Simulation summary

| Formula | Space group | Case | Functional | Remark | Isotropic ⁷³Ge hyperfine constant [MHz] | ⁷³Ge anisotropic hf coupling A<sub>aniso</sub> (A∥ = A<sub>iso</sub> + 2A_aniso) [MHz] |
|---|---|---|---|---|---|---|
| diamond-cubic Ge | Fd-3m | Cu on Ge's site, at the measured lattice, charge -1, spin 1, about C3v symmetry, nucleus: Ge with 1 Cu at 2.35 Å and 3 Ge at 2.44 to 2.46 Å, 2.35 Å from the atom with the most spin, mean of 3 alike | DD-PBE0 on HSE06 geometries | the ground state is unsure; probably depends on the cell's size; sensitive to the k-mesh; the isotropic part lacks core polarization | -25.0 | -3.66 |